[r2SCAN shifted to the HSE06 gap + spin-orbit coupling] CsTl2ZnBr5 [I4/mcm]: refractive index perpendicular to the c axis at 589 nm = 2.15, refractive index nc at 589 nm = 2.09
[r2SCAN+U shifted to the HSE06 gap] Fe2Al4Si5O18 [Cccm]: refractive index na at 589 nm = 1.56, b-axis refractive index at 589 nm = 1.57, refractive index nc at 589 nm = 1.55 [experimental value: refractive index = 1.57 (sekaninaite, orthorhombic, at 589 nm)]